Calculated properties

HfZr3Al2C2 (P3m1), Ge substituting for C (next to 6 Zr), 1 in 8 | r2SCAN+SOC | energy of substitution: 3.1 eV
As₂In₃P (#6) | DFT (r2SCAN) | unit-cell parameter a: 7.395 Å | unit-cell parameter b: 4.273 Å | unit-cell edge length c: 10.46 Å | conventional unit cell angle β: 90.05 degrees
Ni3Si (Pm-3m) | LDA (VWN) | DOS near EF (about ±0.4 eV): 0.633 states/eV per atom
barium bismuth sulfide (Ba₄Bi₂S) (#139) | SOGGA | hole effective mass (harmonic mean over directions): 0.406 m₀